- BaCO3 (space group C2/m), (100) surface, 13.5 Å film: DFT (PBEsol) surface energy per unit area 0.36 J m⁻²
- rhombohedral perovskite BiAlO3, (11-20) face, t_film = 8.1 Å: DFT (PBEsol) (remark: doubtful: it includes the strain energy of another functional's geometry) surface energy per unit area 1.32 J m⁻²